Simulation summary

r2SCAN predicts that In2SbAs (P-4m2) has a unit-cell parameter a of 4.481 angstrom and a lattice parameter c of 6.338 angstrom.
MACE-MPA-0 (machine-learned potential) gives the V_Zr⁰ defect in Co₂ZrSi₂ (#139) (vs. pure elements, 25 atoms/cell) a defect formation energy of 4.15 eV.
PBE predicts that the Ni_Ir defect in LiBeIrCu (#216) (doped with 25% nickel) (remark: doubtful) has a near-Fermi-level density of states (DOS, window half-width ≈ 0.4 eV) of 0.294 states/eV per atom.
PET-OMAD-S (machine-learned potential) gives hexagonal Pd₂Ge(101̄0) surface (slab thickness = 17.3 Å) a surface energy per unit area of 1.48 J m⁻².
LDA predicts that the Cl_S defect (site 1 of 3) in NbSn₂S₆ (#164) (on 1 of 24 sublattice sites) (remark: doubtful: it includes the strain energy of another functional's geometry) has a substitution energy E_sub of -0.33 eV.
PBE gives PdAuSn₂ (#164) a ΔHf of -0.35 eV atom⁻¹.
PBE+D3 gives a (110)-oriented surface of lanthanum monoxide (LaO) (#225) (slab thickness = 9.0 Å) a work function Φ of 2.36 eV.
PET-OMat-S (machine-learned potential) gives the Nb_Ta⁰ defect in ordered Ta₀.₅Nb₀.₅S₂ (#187) (vs. pure elements, 24 atoms/cell) (remark: doubtful: it includes the strain energy of another functional's geometry) a defect formation energy of 0.09 eV.
PBE+D3(BJ) gives ordered Al₀.₇₅Ga₀.₂₅N (#156) (remark: doubtful: it includes the strain energy of another functional's geometry) a ΔHf of -1.44 eV atom⁻¹.
rev-vdW-DF2 gives Ge₅C₃(010) surface (#8) (slab thickness = 5.0 Å) an ionisation energy of 4.88 eV.
PBE gives the (100) surface of Ag2CuSn (Pmmn) (7.1 Å film) a work function Φ of 4.41 eV.
In experiments on undoped MgO (rock salt, Fm-3m), the band gap is 7.7 eV. PBE+D3(BJ) predicts that the Hᵢ⁰ defect in magnesium oxide (MgO) (#216) (32 atoms/cell) has a calculated largest gap near EF of 3.478 eV and a calculated energy separation between the highest filled and lowest empty states of 0.000 eV.
LDA predicts that the (10-10) surface of PbSi5C6 (P31m) (4.8 Å film) (remark: doubtful: it includes the strain energy of another functional's geometry) has a surface energy per unit area of 2.79 J m⁻².
When the (110) surface of GaAs (F-43m) is measured, the electron affinity is 4.07 eV (single crystal, (110) face, photoelectric threshold minus gap). PBEsol gives zinc-blende gallium arsenide(110) surface (slab thickness = 8.0 Å) an electron affinity χ of 4.05 eV.
PBEsol predicts that NbIn3N4 (Pm-3m) has an atomic volume of 12.2 Å3/atom.
PBEsol predicts that a sheet of SnGeSe2S2 has an ionisation energy of 6.03 eV.